Computed values

gallium arsenide (GaAs), wavelength: 850, thickness: 600, diameter: 5, bias: 1.2, gap: G0W0, bands: hse06; a photodiode's simulation (drift-diffusion, with G0W0's gap, HSE06's carriers and r2SCAN's spectrum); photodiode bandwidth: 82.88 GHz; quantum efficiency at 850 nm: 56 %; bandwidth-efficiency product: 46.23 GHz; saturation current density: 32032.6 A/cm²
1T-tantalum disulfide (P3̄m1); optB86b-vdW; net magnetic moment: 0.00 μB/atom
Na₆Tl(N₃)₇ (R3̄); HSE06; calculated band gap: 4.77 eV
silver thiophosphate (Ag₃PS₄) (Cm); r2SCAN+rVV10 with the gap of HSE06, with independent particles; film's extinction coefficient k at 193 nm: 1.49; film's refractive index n at 193 nm: 2.22